r2SCAN+rVV10 run on γ-CuBr (F-43m) finished: static k value = 7 [experiment: static permittivity = 8 (ZnS type)]
r2SCAN+rVV10 run on Tl2PdCl4 (P4/mmm) finished: static k value = 10
r2SCAN+rVV10 run on K2TiOF4 (P4mm, No. 99) finished: static k value = 9
r2SCAN meta-GGA run on K2PtCl4 (P4/mmm, No. 123) finished: static k value = 5
r2SCAN meta-GGA run on NaGaS2 (I-42d) finished: static k value = 8
r2SCAN meta-GGA run on KTaMo2O9 (Cm, No. 8) finished: static k value = 29
r2SCAN meta-GGA run on LiScZnP2 (P3m1) finished: static k value = 26
r2SCAN meta-GGA run on pyrochlore Sm2Hf2O7 finished: static k value = 32